DFT-PBEsol predicts that Se substituting for As in monoclinic AlB3P3As (Pm, monoclinic) (1/8 substitution) has an energy of substitution of 0.9 eV.
r2SCAN+rVV10 predicts that the (11-20) surface of rhombohedral Ta2RuNiSi2 (R3m, rhombohedral) (8.1 Å thick film) has a CBM depth below vacuum of 4.4 eV.
TASK predicts that BaAl2Se4 (Cccm) has a theoretical VBM–CBM gap of 4.9 eV.
DFT-PBEsol predicts that As substituting for Sn in TaSn2 (P3212) (1 in 18) has an energy of substitution of -0.1 eV.
DD-r2SCANH predicts that the neutral O vacancy (next to 2 Ge and 1 Zr) in monoclinic ZrTiGe2O8 (P2, monoclinic) (24-atom supercell) has a theoretical largest gap near E_F of 3.757 eV and a theoretical gap between the highest occupied and lowest unoccupied levels of 3.757 eV.
DFT-r2SCAN gives Bi substituting for Te (site 2 of 3) in a sheet of Mo2STe3 (1 in 18) a unit-cell edge length a of 3.459 angstrom, a cell parameter along the b axis of 5.976 angstrom, a thickness d from the bottommost to the topmost atom of 3.960 angstrom, an average distance from the dopant site to its 3 nearest neighbors of 2.873 angstrom and a relative change in area per atom of -0.137 %.
DFT-HSE06 predicts that Cs2AgAuF6 (I4/mmm) (remark: doubtful: two programs disagree under PBEsol) has a mean nearest-neighbor separation of 2.261 angstrom and a nearest-neighbor distance averaged over F atoms of 2.010 angstrom.
r2SCAN+D4 predicts that a neutral native Ga interstitial in monoclinic Ga6Al2N5P3 (Cm, monoclinic) (relative to the pure elements, supercell of 32 atoms) (remark: doubtful: it includes the strain energy of another functional's geometry) has a formation energy E_f of 4.5 eV.